HfTiSb (P4/nmm) / DFT (PBEsol) / average DOS within approximately ±0.4 eV of the Fermi level 0.647 states/eV per atom
TlTe (C2/c), cadmium-on-thallium substitution, 1 out of 16 / DFT (r2SCAN) (remark: doubtful) / average DOS within approximately ±0.4 eV of the Fermi level 0.175 states/eV per atom